Calculated properties

Q: What does r2SCAN give for Mg4SiGeO8 [F-43m] (+1.5% biaxial strain in the (001) plane)?
A: The E(ε) − E(0) is 4.340 meV atom⁻¹ and the direction-averaged in-plane stress σ_ip (positive for tension) is 4.939 GPa.

Q: What does r²SCAN+D3(BJ) give for Hf4SnS3Se7 [P3m1] (ε_[1-100] = -1.6%, uniaxial)?
A: The E(ε) − E(0) is 2.563 meV atom⁻¹ and the σ (uniaxial, tension positive) is -2.039 GPa.

Q: What does r2SCAN give for beta-berlinite (aluminum phosphate) ((0001) biaxial strain, ε = -1%)?
A: The E(ε) − E(0) is 1.205 meV atom⁻¹ and the direction-averaged in-plane stress σ_ip (positive for tension) is -1.231 GPa.

Task: estimate the vdW-DF-cx result for HgI [I4/mmm] (-3% biaxial strain in the (001) plane) (remark: doubtful: it relaxed to a cell whose proportions differ from the given one's by over 8%).
Answer: E(ε) − E(0) 9.061 meV atom⁻¹ and direction-averaged in-plane stress σ_ip (positive for tension) -1.573 GPa

Q: What does PBEsol give for Ba3SSe2 [P-3m1] ((11-20) biaxial strain, ε = +1%)?
A: The E(ε) − E(0) is 1.499 meV atom⁻¹ and the direction-averaged in-plane stress σ_ip (positive for tension) is 0.765 GPa.

Task: estimate the PET-OMat-S (machine-learned potential) result for HfZrZn2Ga4 [I4/mmm] ((110) biaxial strain, ε = +0.5%).
Answer: E(ε) − E(0) 0.511 meV atom⁻¹ and direction-averaged in-plane stress σ_ip (positive for tension) 0.973 GPa

Q: What does MACE-MPA-0 (machine-learned potential) give for Y3CoTe [P2_1/m] (+4.5% [010]/[100] shear strain)?
A: The E(ε) − E(0) is 5.137 meV atom⁻¹ and the shearing stress (τ) is 1.391 GPa.

Task: estimate the PET-MAD-S 1.6+D3(BJ) (machine-learned potential) result for xenon tetrafluoride [I4/m] (+1.5% [001]/[110] shear strain).
Answer: E(ε) − E(0) -0.061 meV atom⁻¹ and shearing stress (τ) -0.021 GPa

Q: What does PBEsol give for Sr2MgPd4Sb3 [P-4m2] ((100) biaxial strain, ε = +2.4%) (remark: doubtful)?
A: The E(ε) − E(0) is 11.34 meV atom⁻¹.

Task: estimate the EAM (force field) result for Co2Pt2Ni3 [R-3m] (-3.6% uniaxial strain along [1-100], other dimensions held).
Answer: E(ε) − E(0) 14.82 meV atom⁻¹ and σ (uniaxial, tension positive) -11.42 GPa

Task: estimate the MEAM (force field) result for Co3Pd5 [P4/mmm] (+3% biaxial strain in the (001) plane, other dimensions held).
Answer: E(ε) − E(0) 37.77 meV atom⁻¹ and direction-averaged in-plane stress σ_ip (positive for tension) 13.82 GPa

Task: estimate the GFN1-xTB (tight binding) result for HgPb3Se2Te2 [Cmmm] ((010) biaxial strain, ε = +1.2%).
Answer: E(ε) − E(0) 5.994 meV atom⁻¹ and direction-averaged in-plane stress σ_ip (positive for tension) 2.805 GPa

Task: estimate the HSE06 result for NbCoCu4 [F-43m] (+3% biaxial strain in the (001) plane).
Answer: E(ε) − E(0) 20.17 meV atom⁻¹ and direction-averaged in-plane stress σ_ip (positive for tension) 8.251 GPa

Q: What does PET-OMAD-S (machine-learned potential) give for Sr2Ca2Sb2S [I4/mmm] (+6.75% [001]/[110] shear strain)?
A: The E(ε) − E(0) is 8.699 meV atom⁻¹ and the shearing stress (τ) is 1.275 GPa.

Q: What does SevenNet-0 (machine-learned potential) give for Ta8Nb2Pd [C2/m] (ε_[010] = -0.8%, uniaxial)?
A: The E(ε) − E(0) is 0.231 meV atom⁻¹ and the σ (uniaxial, tension positive) is -0.518 GPa.

Task: estimate the PET-OMAD-S (machine-learned potential) result for In4SbSe3 [I4/mmm] ((001) biaxial strain, ε = +0.5%).
Answer: E(ε) − E(0) 0.442 meV atom⁻¹ and direction-averaged in-plane stress σ_ip (positive for tension) 0.558 GPa

Q: What does MACE-MPA-0 (machine-learned potential) give for NaTbSe2 [R-3m] ((11-20) biaxial strain, ε = +3%)?
A: The E(ε) − E(0) is 10.52 meV atom⁻¹ and the direction-averaged in-plane stress σ_ip (positive for tension) is 2.039 GPa.

Q: What does PET-MAD-S 1.6 (machine-learned potential) give for Cd3CaO4 [Cmmm] ((001) biaxial strain, ε = -0.5%)?
A: The E(ε) − E(0) is 0.422 meV atom⁻¹ and the direction-averaged in-plane stress σ_ip (positive for tension) is -1.056 GPa.

Task: estimate the PET-MAD-S 1.6 (machine-learned potential) result for NaLiRaSnSe4 [I-4] ((001) biaxial strain, ε = -0.8%).
Answer: E(ε) − E(0) 0.692 meV atom⁻¹ and direction-averaged in-plane stress σ_ip (positive for tension) -0.462 GPa

Q: What does PET-OMAD-S+D3(BJ) (machine-learned potential) give for AuS2Cl [C222_1] (+1% strain along [100], no Poisson relaxation) (remark: doubtful: it relaxed to a cell whose proportions differ from the given one's by over 8%)?
A: The E(ε) − E(0) is 0.842 meV atom⁻¹ and the σ (uniaxial, tension positive) is 1.203 GPa.

Task: estimate the GFN1-xTB (tight binding) result for Ir8Ni [I4/mmm] (+2% biaxial strain in the (110) plane, other dimensions held).
Answer: E(ε) − E(0) 13.44 meV atom⁻¹ and direction-averaged in-plane stress σ_ip (positive for tension) 6.326 GPa

Q: What does PBEsol give for AuIn2 [Pnma] ((100) biaxial strain, ε = -1.6%)?
A: The E(ε) − E(0) is 4.267 meV atom⁻¹ and the direction-averaged in-plane stress σ_ip (positive for tension) is -1.596 GPa.

Task: estimate the PBEsol result for Ga3In3P2Sb4 [Cm] (under biaxial strain of +3% in the (001) plane, other dimensions fixed).
Answer: E(ε) − E(0) 18.25 meV atom⁻¹ and direction-averaged in-plane stress σ_ip (positive for tension) 3.260 GPa

Q: What does PBEsol give for Hf6RhPb2 [P-62m] (ε_[0001] = +2%, uniaxial) (remark: doubtful)?
A: The E(ε) − E(0) is 2.243 meV atom⁻¹.

Q: What does r2SCAN give for AgCd2AlSe4 [Cm] (-3% uniaxial strain along [100])?
A: The E(ε) − E(0) is 3.109 meV atom⁻¹ and the σ (uniaxial, tension positive) is -1.124 GPa.

Task: estimate the LDA result for BaCu2O2 [I4_1/amd] (under biaxial strain of +3% in the (110) plane, other dimensions fixed).
Answer: E(ε) − E(0) 18.55 meV atom⁻¹ and direction-averaged in-plane stress σ_ip (positive for tension) 5.894 GPa

Q: What does PET-OMat-S (machine-learned potential) give for Pt5PbP [P4/mmm] ((110) biaxial strain, ε = +1.2%)?
A: The E(ε) − E(0) is 4.333 meV atom⁻¹ and the direction-averaged in-plane stress σ_ip (positive for tension) is 3.374 GPa.

Task: estimate the PET-OMat-S (machine-learned potential) result for MnFe4Pt3Pd4 [Pmmm] (+1.5% [100]/[010] shear strain) (remark: not the ground state).
Answer: E(ε) − E(0) 1.019 meV atom⁻¹ and shearing stress (τ) 1.517 GPa

Task: estimate the r2SCAN result for In4AlPAs4 [Cm] ((001) biaxial strain, ε = +1%).
Answer: E(ε) − E(0) 1.723 meV atom⁻¹ and direction-averaged in-plane stress σ_ip (positive for tension) 1.042 GPa

Task: estimate the PET-OMAD-S (machine-learned potential) result for WMo2TaO8 [P2/m] (+2.25% [100]/[001] shear strain).
Answer: E(ε) − E(0) 5.489 meV atom⁻¹ and shearing stress (τ) 6.962 GPa

Q: What does rev-vdW-DF2 give for In7GaTe3Se5 [P3m1] ((0001) biaxial strain, ε = -1.5%)?
A: The E(ε) − E(0) is 3.032 meV atom⁻¹ and the direction-averaged in-plane stress σ_ip (positive for tension) is -1.008 GPa.

Q: What does PET-OMat-S (machine-learned potential) give for MnFe3PtNi3 [Imm2] (under biaxial strain of +1% in the (001) plane, other dimensions fixed)?
A: The E(ε) − E(0) is 1.875 meV atom⁻¹ and the direction-averaged in-plane stress σ_ip (positive for tension) is 2.425 GPa.